Computed values

Sr2B4SnPbS12 in P-1; BEEF-vdW (remark: doubtful: it includes the strain energy of another functional's geometry); enthalpy of formation: -0.7 eV atom⁻¹
Co2 Fe2 Ni1 in I4mm, no. 107, (100)-oriented surface, 6.1 Å thick layer; r2SCAN; electronic density of states near the Fermi level (within about 0.2 eV): 0.707 states/eV per atom; spin polarization around the Fermi energy: -63.15 %; maximum spin magnetic moment on a single atom: 3.130 Bohr magnetons
Ag1 Au3 In3 Sn1 in Pmm2, no. 25; SG4; theoretical electronic band gap: 0.0 eV
In3 Se2 in Fdd2, no. 43, (100)-oriented surface, 6.1 Å thick layer; HSEsol; electronic density of states near the Fermi level (within about 0.2 eV): 0.317 states/eV per atom
Ag3 S2 Sb1 Se2 in C2, no. 5, P replacing S, sublattice concentration 1/8; r2SCAN; lattice parameter a: 13.19 Å; b lattice parameter: 5.877 Å; lattice parameter c: 5.912 Å; average bond length at the dopant site (4 nearest neighbors): 2.421 Å; relative variation of the volume per atom: -0.118 %
Ba2SeH2 in I4/mmm; LDA; G_VRH: 21.90 GPa; E_Hill: 56.60 GPa; νH: 0.292; polycrystalline longitudinal sound velocity: 3.769 km/s; isotropic aggregate VS: 2.042 km/s; Debye temperature derived from elastic moduli: 240.4 K
Hg1 Li2 Se4 Si1 in I-42m, no. 121, (100)-oriented surface, 14.3 Å thick layer; optB86b-vdW; theoretical Eg^dir: 0.794 eV
Cd3 Se1 Te4 Zn2 in Imm2, no. 44, (100)-oriented surface, 8.8 Å thick layer; MS0; EA: 3.7 eV